Computed values

formula; symmetry; case; method; remark; result
m-zirconia; -; chlorine substitutional on oxygen neighboring the zirconium vacancy, charge -1, on the O site with 3 Zr at 2.05 to 2.16 Å, atom: Zr with 6 O at 1.94 to 2.26 Å and 1 Cl at 2.94 Å, 2.3 Å from the defect; r2SCAN ΔSCF; such values missed their lab check, which had only other elements; "Zr 3d core-level shift (CLS) referenced to the ideal bulk crystal -0.27 eV; initial-state component of the zirconium 3d XPS chemical shift, referenced to the defect-free host -0.23 eV; final-state contribution to the Zr 3d core-level shift relative to the perfect crystal -0.04 eV"
ZrSiO4; I41/amd; La on Zr's site next to a vacancy of O, charge -1, atom: Zr with 7 O at 2.09 to 2.28 Å, 2.3 Å from the defect; HSE06 ΔSCF on r2SCAN geometries; such values missed their lab check, which had only other elements; Zr 3d core-level shift (CLS) referenced to the ideal bulk crystal -0.82 eV